Calculated properties

bare (0001) surface of α-Al2O3, surface Al atom (bonded to 3 O, and to Br of the adsorbate; 0.2 Å above the adsorbate-free surface's top heavy atom) beside intact adsorbed Br2, coverage 0.73 per nm² / r²SCAN+rVV10 / shortest Al–O bond length 1.69 angstrom / longest Al–O bond length 1.73 angstrom / bond length between surface Al and adsorbate Br 2.51 angstrom
amorphous gallium-zinc oxide (1:1 Ga:Zn), Ga atom (bonded to 4 O; 3.75 Å from the defect) at an O vacancy holding one H (charge -1; as H on metal; the missing O was bonded to 2 Ga and 2 Zn; nearest metals Ga at 1.1 Å, Ga at 1.7 Å, Zn at 2.3 Å, Zn at 2.4 Å and Zn at 3.5 Å) / LAK on r²SCAN geometries (remark: such values missed their lab check; a learned potential made the glass; metals trap two of the electrons) / ⁷¹Ga quadrupole coupling constant (C_Q) 22.7 MHz